Formula & Symmetry & Functional & Lattice constant a [Å] & Lattice constant c [Å] & Density [g/cm³] & Mean distance to the nearest neighbour [Å] \\
\hline
TaNbC$_{2}$ & P4/mmm & DFT-PBE & 3.170 & 4.464 & 11.03 & 2.232 \\